{"formula": "GeZrO4", "sg": "P21/m", "case": "+1% uniaxial strain along [010]", "xc": "PBE", "lattice constant a [Å]": 5.633, "lattice constant b [Å]": 3.752, "lattice constant c [Å]": 7.044, "density [g/cm³]": 5.214, "mean distance to the nearest neighbour [Å]": 1.857, "shortest distance from Zr to its first shell of neighbours [Å]": 1.934}
{"formula": "In2GaP3", "sg": "I-4m2", "case": "on the lattice of In2GaAs3", "xc": "PET-OMAD-S (machine-learned potential)", "lowest optical phonon at the zone centre (negative if imaginary) [cm⁻¹]": 68.05}